Calculated properties

| Compound | Symmetry | Case | Functional | Average nearest-neighbor distance [angstrom] | Distance between the top and bottom atomic planes of the slab [angstrom] | Shortest nearest-neighbor distance [angstrom] |
|---|---|---|---|---|---|---|
| Y2IrNi | P2_1/m | (010) surface, slab thickness = 8.1 Å | r²SCAN | 2.627 | 6.005 | 2.452 |
| Ti3TaSn2 | P-3m1 | (10-10) surface, slab thickness = 4.0 Å | r²SCAN | 2.790 | 3.066 | 2.756 |